First-principles data

According to optB88-vdW//r2SCAN+rVV10, the reaction MoH(C5H5)2* + H2 → MoH2(C5H5)* + CpH on a-HfO2 (6.7 OH/nm²) bearing O-MoH(C5H5)2* formed by O-H* + Cp2MoH2 → O-MoH(C5H5)2* + H2 (1.19 nm² surface unit cell) (remark: not checked against measurements; one patch of a glass that a learned potential made; the reference surface relaxed to a lower form) has a reaction energy with the products still adsorbed, referenced to the separated reactants of 0.41 eV, a reaction energy from the separated reactants to the separated products of 1.44 eV, a ΔEr for non-interacting reactants going to non-interacting products, with the surface annealed of 0.94 eV and a reaction energy for desorption of the gaseous product of 1.03 eV.

At the transition-state theory on r2SCAN+rVV10 level, the reaction Ru(tmm)(CO)3 → Ru(tmm)(CO)2* + CO (Ru(tmm)(CO)3 = tricarbonyl(trimethylenemethane)ruthenium) at a full inhibitor layer of ethanol (bound by EtOH + OH* → C2H5O* + H2O; 4.5 per nm²) on hydroxylated m-ZrO2(-111), bridging OH coverage 4.5 nm⁻² (1.33 nm² surface unit cell, gas-phase pressure of 10 Pa) (remark: not checked against measurements; a higher saddle may lie on the way; from a constrained structure, not a true saddle; other bonds change too; the constraint may raise the top; with estimated vibrations) shows a log10 of net reaction events per site per second at 150 °C, disregarding competing reactions of -33.4, a log10 of net reaction events per site per second at 250 °C, disregarding competing reactions of -27.2 and a log10 of net reaction events per site per second at 350 °C, disregarding competing reactions of -22.9.

At the transition-state theory on optB88-vdW//r2SCAN+rVV10 level, the reaction O-H* + Ru(tmm)(CO)3 → O-Ru(CO)3(tmm·H)* (Ru(tmm)(CO)3 = tricarbonyl(trimethylenemethane)ruthenium) at a full inhibitor layer of octylphosphonic acid (bound by OctPO3H2 + OH* → PC8H18O3* + H2O; 4.1 per nm²), less one molecule per cell, on amorphous SiO2 with 4.1 OH/nm² (1.45 nm² surface unit cell, gas-phase pressure of 10 Pa) (remark: not checked against measurements; an unconfirmed saddle; one patch of a glass that a learned potential made; the product can fall back, so it assumes a further step that takes 1 s; the reference layer relaxed to a lower form; the slab has a lower form; with estimated vibrations) shows a log10 of net reaction events per site per second at 150 °C, disregarding competing reactions of -25.3, a log10 of net reaction events per site per second at 250 °C, disregarding competing reactions of -23.2 and a log10 of net reaction events per site per second at 350 °C, disregarding competing reactions of -21.8.

At the transition-state theory on rev-vdW-DF2//r2SCAN+rVV10 level, the reaction CoCp2 → Co(C5H5)* + C5H5* (CoCp2 = bis(cyclopentadienyl)cobalt) at a full inhibitor layer of bis(dimethylamino)dimethylsilane (bound by SiMe2(NMe2)2 → SiC6H17N2* + ½ H2; 1.9 per nm²) on Ru(0001) (clean surface) (1.57 nm² surface unit cell, gas-phase pressure of 10 Pa) (remark: not checked against measurements; from a constrained structure, not a true saddle; the inhibitors move aside, over an unknown barrier; with estimated vibrations) shows a log10 of the first-order rate constant for reaction of the adsorbed species, in s⁻¹, at 250 °C of 1.2.

According to transition-state theory on rev-vdW-DF2//r2SCAN+rVV10, (ethylcyclopentadienyl)(pyrrolyl)ruthenium adsorbed on a full inhibitor layer of butanethiol (bound by BuSH → C4H9S* + ½ H2; 6.1 per nm²), less one molecule per cell, on Cu(111) (clean surface) (1.48 nm² surface unit cell, gas-phase pressure of 10 Pa) (remark: not checked against measurements; with estimated vibrations) has a common logarithm of the fraction of sites occupied by the intact molecule at equilibrium at 250 °C, disregarding reactions of -9.7.

According to optB88-vdW//r2SCAN+rVV10, the reaction O-H* + MoCl5 → O-MoCl4* + HCl at a full inhibitor layer of trimethoxy(phenyl)silane (bound by SiPh(OMe)3 + H* → SiC8H11O2* + CH4O; 1.8 per nm²) on amorphous Al2O3 with 7.2 OH/nm² (1.11 nm² surface unit cell) (remark: not checked against measurements; one patch of a glass that a learned potential made; the slab has a lower form) has an apparent activation energy relative to the separated reactants of 0.14 eV, a reaction barrier from the adsorbed state of 1.23 eV, a transition-state energy difference between the inhibited and uninhibited surfaces (inhibited − uninhibited, each at its best site) of 1.37 eV, a reaction energy with the products still adsorbed, referenced to the separated reactants of -0.34 eV and a reaction energy from the separated reactants to the separated products of -0.33 eV.

At the transition-state theory on r2SCAN+rVV10 level, the reaction [C4H9S]* + GaMe3 → Me* + [C4H9S]GaMe2 (GaMe3 = trimethylgallium) at a full inhibitor layer of butanethiol (bound by BuSH → C4H9S* + ½ H2; 5.6 per nm²) on bare TiN(100) (1.78 nm² cell, gas at 10 Pa) (remark: not checked against measurements; from a constrained structure, not a true saddle; the products lie above the transition state; the reference layer relaxed to a lower form; the top may be a constrained point on the way into the layer; with estimated vibrations) shows a decadic logarithm of the reaction probability per incident molecule at 250 °C of -21.2.

At the r2SCAN+rVV10 level, the reaction SiCl4 → SiCl3* + Cl* (opening one of the surface's Si-Ge bonds) on Cl-terminated Si0.5Ge0.5(100)-(2×1) (one Cl per dimer atom) (1.22 nm² surface unit cell) (remark: not checked against measurements; one random arrangement of the alloy) shows a reaction energy with the products still adsorbed, referenced to the separated reactants of 1.36 eV.